Relaxed structures from a DFT study of the reaction MoBr4* → MoBr3* + Br* on Si-terminated Mo3Si(110) precovered with 7.4 Br per nm²

They can include metastable forms and reference structures, such as a clean host or a free molecule. Learned potentials proposed many of the starting structures, and made any amorphous part.

A slab (Br10Mo48Si24), relaxed in rev-vdW-DF2 with the first 32 atoms held:
82
Lattice="11.9807 0 0 -3.9936 11.2955 0 0 0 22.5" pbc="T T F"
Si 5.99 0 6
Si 9.984 1.412 6
Si 1.997 2.824 6
Si 5.99 4.236 6
Si -1.997 5.648 6
Si 1.997 7.06 6
Si 5.99 8.472 6
Si -1.997 9.884 6
Mo 0.499 0.706 6.865
Mo 3.494 0.706 6.865
Mo -0.499 3.53 6.865
Mo 8.486 3.53 6.865
Mo 4.493 6.354 6.865
Mo 7.488 6.354 6.865
Mo 0.499 9.178 6.865
Mo 3.494 9.178 6.865
Mo 7.987 0.706 7.729
Mo 5.99 2.118 7.729
Mo 3.994 3.53 7.729
Mo 1.997 4.942 7.729
Mo 0 6.354 7.729
Mo -1.997 7.766 7.729
Mo 7.987 9.178 7.729
Mo 5.99 10.589 7.729
Mo 1.498 2.118 8.594
Mo 10.483 2.118 8.594
Mo 6.489 4.942 8.594
Mo 9.485 4.942 8.594
Mo 2.496 7.766 8.594
Mo 5.491 7.766 8.594
Mo -1.498 10.589 8.594
Mo 1.498 10.589 8.594
Si 3.989 1.418 9.419
Si 7.976 2.827 9.423
Si -0.005 4.229 9.434
Si 3.986 5.629 9.448
Si 7.99 7.064 9.432
Si -0.005 8.469 9.425
Si 4.014 9.893 9.448
Si -3.978 11.291 9.431
Mo 9.446 0.638 10.339
Mo 6.563 0.776 10.307
Mo 5.411 3.472 10.322
Mo 1.462 6.258 10.313
Mo -1.456 6.46 10.337
Mo 6.553 9.242 10.321
Mo 2.55 3.615 10.376
Mo -2.562 9.068 10.361
Mo 2.004 0.727 11.107
Mo -0.001 2.114 11.149
Mo 9.979 3.496 11.097
Mo 7.997 4.949 11.099
Mo 3.98 7.754 11.114
Mo 2.005 9.189 11.097
Mo 0.002 10.588 11.1
Mo 5.986 6.35 11.156
Mo 4.357 1.958 12.041
Mo 7.631 2.244 12.039
Mo 0.425 4.779 12.038
Mo 7.58 10.761 12.045
Mo -0.391 7.99 12.086
Mo 4.39 10.492 12.116
Mo 8.317 7.505 12.243
Mo 3.641 5.149 12.289
Si 6.058 0.024 12.692
Si 5.976 4.211 12.677
Si 9.98 5.612 12.655
Si 1.999 7.053 12.672
Si 5.99 8.486 12.68
Si -1.99 9.875 12.685
Si 2.007 2.837 12.842
Si 9.954 1.366 12.86
Br 4.777 0.815 14.538
Br 7.164 3.424 14.53
Br -0.77 4.932 14.516
Br -3.308 10.597 14.518
Br 0.876 7.966 14.555
Br 4.912 9.303 14.607
Br 3.853 5.427 14.805
Br 8.217 7.193 14.77
Br 1.781 2.575 15.106
Br 10.075 1.588 15.151
